{"compound": "gaseous C2F3I", "system": "name: trifluoroiodoethylene", "method": "ωB97M-V//ωB97X-D3(BJ)", "vertical IP [eV]": 9.47, "adiabatic IP [eV]": 9.19}
{"compound": "gaseous InMe(Me-amd)", "system": "name: (N,N'-dimethylacetamidinato)(methyl)indium", "method": "r2SCAN-D4//ωB97X-D3(BJ)", "remark": "not checked against measurements", "vertical IP [eV]": 6.49, "adiabatic IP [eV]": 5.51, "electron affinity (vertical) [eV]": 0.61, "adiabatic electron affinity [eV]": 1.16, "VDE of the anion [eV]": 1.46}
{"compound": "gaseous CuCp(OH)", "system": "name: (cyclopentadienyl)(hydroxo)copper", "method": "B2GP-PLYP-D3(BJ)//ωB97X-D3(BJ)", "remark": "not checked against measurements", "vertical IP [eV]": 8.58, "adiabatic IP [eV]": 8.33}
{"compound": "gaseous MoF5(NHMe)", "system": "name: pentafluoro(methylamido)molybdenum", "method": "B2GP-PLYP-D3(BJ)//ωB97X-D3(BJ)", "remark": "not checked against measurements", "vertical IP [eV]": 10.96, "electron affinity (vertical) [eV]": 2.56, "adiabatic electron affinity [eV]": 3.28, "VDE of the anion [eV]": 3.59}
{"compound": "gaseous WCl3Br2", "system": "name: dibromotrichlorotungsten", "method": "ωB97M-V//ωB97X-D3(BJ)", "remark": "not checked against measurements; far from the other functionals", "vertical IP [eV]": 8.80, "adiabatic IP [eV]": 8.67, "VDE of the anion [eV]": 3.87}
{"compound": "gaseous ClF3", "system": "name: chlorine trifluoride", "method": "CCSD(T)//ωB97X-D3(BJ)", "remark": "not checked against measurements", "vertical IP [eV]": 12.82, "adiabatic IP [eV]": 12.50, "electron affinity (vertical) [eV]": 1.08, "adiabatic electron affinity [eV]": 3.39, "VDE of the anion [eV]": 5.28}
{"compound": "gaseous Hf(NMe2)2(OH)2", "system": "name: bis(dimethylamido)dihydroxohafnium", "method": "PBE0-D3(BJ)//ωB97X-D3(BJ)", "remark": "not checked against measurements", "vertical IP [eV]": 7.31, "adiabatic IP [eV]": 6.86}
{"compound": "gaseous ZnF(NH2)", "system": "name: amidofluorozinc", "method": "CCSD(T)//ωB97X-D3(BJ)", "remark": "not checked against measurements", "vertical IP [eV]": 10.06, "adiabatic IP [eV]": 9.61, "adiabatic electron affinity [eV]": 0.20, "VDE of the anion [eV]": 1.34}